Simulation summary

Formula, Case, Theory, Result
the transition state of the gas-phase silylation Sc(acac)3 + SiH4 → Sc(SiH3)(acac)2 + Hacac, "singlet path; Hacac: acetylacetone (enol), acac: acetylacetonate", ωB97X-D3(BJ), Sc-O distance (breaking bond) 2.28 Å; Sc-O Mayer bond order (breaking bond) 0.58; H-Si distance (breaking bond) 2.22 Å; H-Si Mayer bond order (breaking bond) 0.17; Sc-Si distance (forming bond) 2.86 Å; Sc-Si Mayer bond order (forming bond) 0.68
OH⁻ cleavage TS of the Sc-O bond of the Sc₂O₃ cluster model ScF₂(H₂O)-OSc(OH)₂(H₂O) in aqueous solution, "3 further explicit waters, etchant at 1 mol/L, hydrolysis; at this point: Sc-O breaks and H transfer", B3LYP-D4/C-PCM, Sc-O distance (bond to the leaving group) 2.560 Å; magnitude of the imaginary frequency 705 cm-1
OH⁻ cleavage TS of the Sc-O bond of the Sc₂O₃ cluster model Sc(OH)₂(H₂O)-OSc(OH)₂(H₂O) in aqueous solution, "3 further explicit waters, etchant at 1 mol/L, hydrolysis; at this point: Sc-O breaks", B3LYP-D4/C-PCM, Sc-O distance (bond to the leaving group) 3.141 Å; magnitude of the imaginary frequency 56 cm-1